DFT results

Within DFT-r2SCAN, In_Si at the Si core of the basal-plane 90° Shockley partial dislocation in silicon carbide (No. 186) (4H polytype, Burgers vector 1/3⟨1-100⟩, line along ⟨11-20⟩, glide plane (0001), core structure: glide set, with the single-period reconstruction, one defect per 12.3 Å of line) (remark: this method missed its lab check in Si; the clean core has a lower form, which was corrected for) is found to have a binding energy to the dislocation (positive if they attract, charge -1) of 1.04 eV and a binding energy to the dislocation (positive if they attract, charge 0) of 1.56 eV. Si on an interstitial site at the Shockley partial with a 90° angle between Burgers vector and dislocation line in silicon (No. 227) (Burgers vector 1/6⟨112⟩, line along ⟨110⟩, glide plane (111), core structure: glide set, with the single-period reconstruction, one defect per 15.4 Å of line) was studied in HSE06 on r2SCAN geometries (remark: the same calculation in r2SCAN missed its lab check; may include the metastable core's own relaxation), where its binding energy to the dislocation (positive if they attract, Fermi level at mid-gap, charge 0 at the core and +2 in the bulk) equals 1.99 eV, its binding energy to the dislocation (positive if they attract, charge 0) equals 2.29 eV and its binding energy to the dislocation (positive if they attract, charge -1) equals 2.42 eV.